According to a mean-field microkinetic model on r2SCAN+rVV10//rev-vdW-DF2 (worse than guessing on published processes), an ABC-type thermal ALD process for NiSi on Ni/Si-terminated NiSi(111) (A = Ni(EtCp)2, B = SiCl4, C = H2) (doses: 10 Pa for 2 s then 100 Pa for 10 s then 100 Pa for 10 s, with 5 s purges) (remark: this model missed its lab check; growth from the precursor alone may be false; the model has no sink for the precursor's carbon, so any that stays limits growth; no growth of NiSi, with solid SiC favoured; that may be false, as this functional puts deposition too far uphill; not yet steady) has a net Ni growth per cycle (200 °C) of 0.0079 atoms/nm² and a net Si growth per cycle (200 °C) of 0.00 atoms/nm².

At the level of a mean-field microkinetic model on optB88-vdW//rev-vdW-DF2 (worse than guessing on published processes), Ni deposition on an Ni(111) substrate by thermal ALD with sequential exposures to NiCl2 and then HCOOH (doses: 10 Pa for 2 s then 100 Pa for 10 s, with 5 s purges) (remark: this model missed its lab check; growth may be false or begin too cold, as the functionals may put it too far downhill; unlimited, CVD-like growth from an endless supply of gas, with solid NiO favoured) shows a net Ni growth per cycle (400 °C) of 2.1 atoms/nm².

According to a mean-field microkinetic model on optB88-vdW//rev-vdW-DF2 (worse than guessing on published processes), thermal ALD of NiSi2 on Si-terminated NiSi2(111) from Ni(CH2CHCH2)Cp, then SiH2I2 (doses: 10 Pa for 2 s then 100 Pa for 10 s, with 5 s purges) (remark: this model missed its lab check; growth from the precursor alone may be false; the model has no sink for the precursor's carbon, so any that stays limits growth; some by-products' volatility is assumed; self-limited growth, with solid SiC favoured) has a net Ni growth per cycle (400 °C) of 6.5 atoms/nm² and a net Si growth per cycle (400 °C) of 13 atoms/nm².